Compound & Method & Shortest bond from adsorbate Ta to surface N [Å] & Shortest bond from adsorbate Ta to surface Ta [Å] & Shortest bond from adsorbate C to surface Ta [Å] & Shortest bond from adsorbate N to surface Ta [Å] & Longest C-C bond length within the adsorbate [Å] & Longest Ta-C bond length within the adsorbate [Å] \\
\hline
TaHCp2(NH) adsorbed on N-terminated ε-TaN(10-11) & rev-vdW-DF2 & 2.04 & 2.94 & 2.16 & 2.17 & 1.54 & 2.60 \\